| formula | space group | case | theory | remark | result |
|---|---|---|---|---|---|
| extra O atom at an interstitial site near the amorphous ZrO2/amorphous Al2O3 interface | - | 5.3 Å from interface 1 in a-ZrO2, bonded to 3 Zr for q = +2 and to 3 Zr for q = -2 | HISS | one site in one model; a metastable level in HSE06; not converged with the cell's size; its depth differs with its charge; the same calculation in HSE06 missed its lab check | thermodynamic charge-state transition energy (-1/-2) measured from the valence band top of amorphous ZrO2 1.93 eV |
| 2H-MoS2 | P63/mmc | C on S's site next to Cl on S's site, 2H polytype, at the measured lattice, charge +1, C3v symmetry, local vibrational mode: the 2nd highest of 2, 2-fold degenerate | PBEsol | - | harmonic vibrational frequency 616 1/cm |
| 2H-aluminum nitride | - | Re_{Al} center, μ_tot(q = +2) = 2 μB, μ_tot(q = +1) = 1 μB | r2SCAN | such values missed their lab check | PL FWHM (0 K, electron capture, initial charge +2) 0.44 eV; PL FWHM (0 K, hole capture, initial charge +1) 0.45 eV |
| diamond (carbon) | - | Cd_{C} center, +1 charge state with 3 unpaired e⁻ | PBEsol (partly with r²SCAN force constants) + T-matrix | not checked against measurements; leaves out scattering by the defect's spin or reorientation; from a small supercell, whose images affect the defect strongly | lowest phonon scattering resonance frequency (sharp or broad) from phase-shift analysis 5.2 THz |
| amorphous oxide of In and Ga in the atomic ratio 1:5 | - | O atom (neighbours Ga at 1.83 Å (which has 4 O), Ga at 1.95 Å (5 O), Ga at 2.00 Å (4 O), In at 2.62 Å (6 O)), no defects, quench #5, broadening = 1 eV, energy calibrated to expt. ZnO peak | r²SCAN with half a core hole | not checked against measurements; a learned potential made the glass | X-ray absorption cross-section σ at O K-edge peak 1 of 3 1.28 Mb; maximum cross-section σ_max of O K-edge absorption peak 2 of 3 0.78 Mb; O K-edge XANES intensity at the top of peak 3 of 3 (as a cross section) 0.72 Mb |
| gaseous AsF2Br | - | name: bromodifluoroarsine | G0W0@ωB97X-D3(BJ)//ωB97X-D3(BJ) | not checked against measurements | negative of the energy of occupied level 9 relative to vacuum, counted from the highest, degenerate levels grouped 21.1 eV; negative of the energy of occupied level 10 relative to vacuum, counted from the highest, degenerate levels grouped 25.3 eV; negative of the energy of occupied level 11 relative to vacuum, counted from the highest, degenerate levels grouped 37.2 eV |
| reaction Co(iPr-dad)2* → Co(CH3CH(CH3)NCHCNCH(CH3)CH3)(iPr-dad)* + H* on Co/Si-terminated CoSi(100) precovered with 10.2 H per nm² | - | 1.56 nm² cell, iPr-dad: 1,4-diisopropyl-1,4-diazabutadiene | r²SCAN+rVV10//rev-vdW-DF2 | the same calculation in rev-vdW-DF2 missed its lab check on clean surfaces' barriers; the energy of spin polarization is rev-vdW-DF2's; the slab's lower magnetic state isn't used | barrier height from the adsorbed reactant to the transition state 1.64 eV |
| the transition state of the gas-phase oxidative addition CoH(PF3)3 + NH3 → CoH2(NH2)(PF3)3 | - | quintet path | ωB97X-D3(BJ) | - | r(N–H) for the bond being broken 1.54 Å; Mayer bond order of the breaking N–H bond 0.28; forming Co–N bond length 1.96 Å; forming-bond Co-N Mayer BO 0.69; forming Co–H bond length 2.13 Å; forming-bond Co-H Mayer BO 0.12 |
| hydroxylated w-ZnO(0001) with a bridging OH coverage of 5.6 nm⁻² | - | C atom (bonded to 3 H and N; C-N 1.46 Å; one of 4 alike) of intact adsorbed Hf(NMe2)4, θ = 0.92 nm⁻² | r²SCAN on r²SCAN+rVV10 geometries | the slab has an unscreened polarization field; a bond of the surface opens | ground-state Bader charge of C 0.33 e; q_Bader(C) with the core hole (hole charge included) -0.78 e; core-hole-induced increase in the adsorbate's Bader electron count (overestimates CT) 0.15; highest minus lowest initial-state C 1s core-level shift (CLS) among like atoms 0.08 eV |
| gallium arsenide (GaAs) | F-43m, no. 216 | Te substituting for As at an undissociated screw dislocation, Burgers vector 1/2⟨110⟩, line along ⟨110⟩, core structure: glide set, reconstructed with a double period, one defect per 16.0 Å of line | HSE06 on r²SCAN geometries | not checked against measurements | thermodynamically stable defect charge state at the core, midgap Fermi level 1 e; equilibrium charge state q in the bulk for E_F = E_VBM + E_g/2 1 e; +1/0 charge-state transition energy at the dislocation core, referenced to the bulk valence band edge 0.82 eV; 0/-1 charge-state transition energy at the dislocation core, referenced to the bulk valence band edge 0.88 eV |
| a-C:H network whose H atomic fraction is 36% (represented by C96H54) | - | reaction C-C + HBr → C-Br + H-C of one molecule with one C-C bond, at the bond with the lowest TS energy found | r²SCAN on r²SCAN+rVV10 geometries | barely checked against measurements; the glass is a bond-switching model; probably about 0.2 eV too low, to judge by coupled cluster on molecules; the molecule may have easier ways to react | barrier height from the molecule's lowest-energy configuration adjacent to the bond 0.78 eV |
| amorphous In-Ga-Zn-O (In:Ga:Zn = 4:1:1) | - | In atom (bonded to 5 O; 3.44 Å from the defect) at an O vacancy with one H 3.5 Å away (charge -1; as H on metal; the missing O was bonded to 2 In and 1 Ga; the metals nearest to the vacant site are In at 1.7 Å, In at 1.8 Å, In at 2.1 Å, In at 3.0 Å and In at 3.6 Å) | LAK on r²SCAN geometries | such values missed their lab check, which had only other elements; a learned potential made the glass; it may ionize in a larger cell; metals trap two of the electrons, and in HSE06 such forms are almost never as stable as charge +1 | indium-115 quadrupolar coupling C_Q 267 MHz |
| heavily Sn-doped InAlP2 (P-4m2) with 3.12% substitution on the In sublattice (3.4×10²⁰ cm⁻³) | - | ordered alloy, neutral dopants in a periodic supercell, undoped r2SCAN lattice parameters, without SOC | r2SCAN | not checked against measurements; its carriers are neither clearly free nor bound | calculated change in the gap between the host-like VBM and CBM on doping -0.024 eV |
| 4H-SiC slab with a bare (11-20) face | - | C atom (in CH3; bonded to 3 H, and to Si of the surface) of reacted InMe3 (split into CH3In (on C and Si), CH3 (on Si) and CH3 (on C)), θ = 0.93 nm⁻² | HSE06 ΔSCF on r²SCAN+rVV10 geometries | not checked against measurements; other products may be lower | chemical shift ΔE_b of the C 1s core level relative to C with 3 H and one In as bonded neighbours in an isolated In(CH3)3 molecule -0.69 eV |
| Hf0.5Zr0.5O2 (polar orthorhombic, No. 29) doped with Sc and Mo on 12.5% and 6.25% of the cation sites respectively | - | unstressed, one Hf13Zr13Sc4Mo2O64 special quasi-random structure, single-domain, long axis labelled 1, positive 3 along the polarization relative to the fluorite parent phase | r2SCAN | not checked against measurements | stiffness tensor element c11 283 GPa; stiffness tensor element c22 360 GPa; stiffness tensor element c33 365 GPa; stiffness tensor element c23 111 GPa; stiffness tensor element c13 72 GPa; stiffness tensor element c12 101 GPa |
| amorphous HfO2 (6.7 OH per nm²) after substitution of Br for OH at 3.3 per nm² | - | recoil ejection of Hf from the surface, kick along the outward normal to the Hf atom, which has 5 Hf-O and 2 Hf-Br bonds to the surface and lies 3.55 Å below the highest atom, 1.19 nm² cell at 0 K, one trajectory after a recoil of 22.43 eV, the departing fragment being the kicked atoms with any ligands that hung on them, less any that have broken away | r²SCAN molecular dynamics | may be off, as the trajectory didn't conserve energy well; a learned potential made the glass | maximum force holding the departing fragment back 8.88 eV/Å; rise of the leaving fragment at the point of greatest force pulling it back 3.40 Å |
| amorphous In-Ga-Zn-O (In:Ga:Zn = 3:1:1) | - | O atom (neighbours In at 2.11 Å (which has 5 O), In at 2.16 Å (5 O), In at 2.26 Å (5 O), In at 2.52 Å (6 O)), no defects, quench #8, broadening = 1 eV, energy calibrated to expt. ZnO peak | r²SCAN with a full core hole | not checked against measurements; a learned potential made the glass | X-ray absorption cross-section σ at O K-edge peak 1 of 3 1.09 Mb; maximum cross-section σ_max of O K-edge absorption peak 2 of 3 0.83 Mb; O K-edge XANES intensity at the top of peak 3 of 3 (as a cross section) 0.35 Mb |
| boron nitride (BN) | F-43m, no. 216 | (111) slab, 18.8 Å thick slab, stepped cut, 5.11 × 5.11 Å surface cell, γ = 60°, B atom 1.83 Å below the topmost atom on one of the two faces | r2SCAN | may depend on the slab's thickness; the slab has begun to turn into another phase | Bader effective charge Q 2.23 e; nearest B–N separation 1.545 Å |
| Si solute atom in the Σ9 (114)/[1-10] symmetric tilt GB of face-centred cubic Cu | - | 1.08 nm² per solute atom | r2SCAN | only its sign was checked against measurements | Rice-Wang change in work of separation per solute atom, solute left in its as-cleaved position (negative if embrittling) -0.22 eV; change in ideal work of separation per area, solute remaining where cleavage leaves it -0.03 J/m² |
| amorphous In-Ga-Zn-O (In:Ga:Zn = 2:1:3) | - | O atom (neighbours Ga at 1.90 Å (which has 5 O), Zn at 1.91 Å (5 O), Zn at 1.92 Å (4 O)), no defects, quench #2, broadening = 1 eV, energy calibrated to expt. ZnO peak | LAK with a full core hole on r²SCAN geometries | not checked against measurements; a learned potential made the glass | X-ray absorption cross-section σ at O K-edge peak 1 of 2 0.88 Mb; maximum cross-section σ_max of O K-edge absorption peak 2 of 2 0.83 Mb |
| antiferrodistortive STO | - | Mn_{Ti} center, charge 0, spin 3/2, about C1 symmetry, nucleus: O with 1 Mn at 1.94 Å, 1 Ti at 1.94 Å and 3 Sr at 2.67 to 2.78 Å, 1.94 Å from the atom with the most spin | r²SCAN on HSE06 geometries | some of the distortion may be the host's own; its structure isn't quite that of the measured centre | quadrupolar coupling constant χ of oxygen-17 -3.71 MHz; site spin magnetisation (Voronoi-cell integration) 0.021 electrons |
| silanol-terminated SiO2(101) in the α-cristobalite structure, α_OH = 4.9 OH/nm² (single silanols only) | - | reaction O-InEt2* + O3 → O-InEt(OOOEt)* (oxidant's insertion; following O-H* + InEt3 → O-InEt2* + C2H6; the grafted In is bonded to one O and one OH of the surface), cell cross-section 1.63 nm² parallel to the surface | r²SCAN+rVV10 | its electronic state is in doubt | q_Bader of the reacting In atom at the TS 1.66 e; q_Bader of the reacting C atom at the TS -0.07 e |
| TiC | Fm-3m | neutral Ti vacancy, rich limits set by the pure elements or spontaneous vacancies, ignoring other compounds | r2SCAN | not checked against measurements; the vacancy reconstructs | formation energy under Ti-rich conditions 5.12 eV; formation energy under C-rich conditions 4.32 eV |
| wurtzite gallium nitride | P63mc, no. 186 | nearest-neighbor Be_{Ga}–Ca_{Ga} pair, charge -1, spin 1/2, about C1 symmetry, nucleus: Ga with 4 N at 1.91 to 1.98 Å, 1.98 Å from the atom with the most spin | DD-PBE0 on HSE06 geometries | - | nuclear quadrupole coupling constant (NQCC) of gallium-69 15.5 MHz; site spin magnetisation (Voronoi-cell integration) -0.004 electrons |
| the reaction CoCp(CO)2* → Co(cyclo[CCHCHCHCH])(CO)2* + H* on Si-terminated CoSi2(111) precovered with 6.1 I per nm² | - | 1.49 nm² cell | RPBE//rev-vdW-DF2 | the layer rearranges into a higher form than its reference, and a lower one may exist; the search may have missed a lower arrangement of the layer; it binds differently on the clean surface | change in transition-state energy from the clean surface, with both energies relative to the gas 2.39 eV |
| monoclinic gallium(III) oxide | - | C_{O} center, threefold (two tetrahedral Ga neighbors) O site, charge -1, 1 unpaired electron, no free-carrier scattering, 1e20 defects/cm³, 300 K, relaxation-time approximation | r²SCAN + T-matrix and Boltzmann transport | this method missed its lab check on dopants that give free carriers; the defect's scattering is probably a little low; leaves out scattering by the defect's spin or reorientation | frequency below which phonons carry 50% of the heat 2.2 THz; phonon mean free path (MFP) at which cumulative κ reaches 50% of the total 84 nm |
| amorphous oxide of Ga and Zn in the atomic ratio 1:1 | - | Ga atom (bonded to 5 O; 3.65 Å from the defect) at an O vacancy with one H 2.2 Å away (charge -1; as H on metal; the missing O was bonded to 1 Ga and 3 Zn; the metals nearest to the vacant site are Ga at 1.5 Å, Zn at 1.7 Å, Zn at 1.8 Å, Zn at 2.0 Å and Ga at 3.3 Å) | LAK on r²SCAN geometries | such values missed their lab check; a learned potential made the glass; metals trap two of the electrons | nuclear quadrupole coupling constant C_Q of ⁷¹Ga -25.7 MHz |
| freestanding Hf0.5Zr0.5O2 membrane with (111) faces and 6 cation layers, derived from the monoclinic P21/c polymorph | - | Hf and Zr on alternating planes, bare faces, 2 Gd_Hf + 1 V_O in each 49 Å² cell, dopants at the film centre | LDA on r²SCAN+rVV10 geometries | not checked against measurements | E_sol vs. Gd2O3 (bixbyite, consumed) and HfO2 (monoclinic, released) 0.635 eV per Gd; doping-induced change in vacuum-level offset (absolute value) 0.24 eV |
| c-indium(III) oxide | - | nearest-neighbor Sn_{In}–Va_{O} pair, In site, CN = 6 (O), d_avg = 2.19 Å, M = 1 μB (q = +2), 0 μB (q = +1) | DD-r²SCAN | one charge is never the lowest (negative U); the pair isn't bound at some charges; the host also self-traps holes; such values missed their lab check | PL FWHM (0 K, hole capture, initial charge +1) 0.44 eV |
| clean Ir(111) | - | ordered monolayer of the amine C10H6F17N (R-NH2 → RNH2*, R = 1H,1H,2H,2H-perfluorodecyl), 2.62 molecules/nm², 1 per cell | optB88-vdW on rev-vdW-DF2 geometries | not checked against measurements; a thicker slab probably binds a little more strongly | ΔE_rxn per molecule (vs uncoated surface + gas, negative if favourable) -2.44 eV |
| (2×1)-reconstructed silicon (100) surface with one bromine atom bonded to each dimer atom | - | one impact of a neutral 35 eV Ar atom, perpendicular impact 0.1 Å from the topmost atom (Br), trajectory 0.10 Å from Br at +2.1 Å relative to the top and 0.70 Å from Si at the top, substrate T = 0 K, at the time of greatest force on the projectile | RPBE on r²SCAN geometries | not checked against measurements; one trajectory, not a mean | E_pot relative to the resting slab plus the isolated projectile 24.63 eV |
| the reaction N2H4* → 2 NH2* on Mo(110) precovered with 4.5 N(CH3)2 per nm² | - | 1.12 nm² cell | optB88-vdW//rev-vdW-DF2 | the same calculation in rev-vdW-DF2 missed its lab check on clean surfaces' barriers; the barrier may be too high, as the path starts above the reactants' lowest state; the layer rearranges into a higher form than its reference, and a lower one may exist | change in transition-state energy from the clean surface, with both energies relative to the gas 1.52 eV |